First-principles data

* OH- and H-passivated Ge(100)-2×1 (one of each per dimer, OH lining one side of the row and H the other), Cl atom (bonded to Ge of the surface) of reacted BCl3 (split into BCl2HO (with OH from the slab, with no bond to the surface) and Cl (on Ge)), coverage 0.78 per nm²: r2SCAN+rVV10 (remark: other products may be lower) length of the Cl-Ge bond to the substrate 2.20 angstrom, Δz above the uppermost heavy atom of the adsorbate-free surface 0.4 angstrom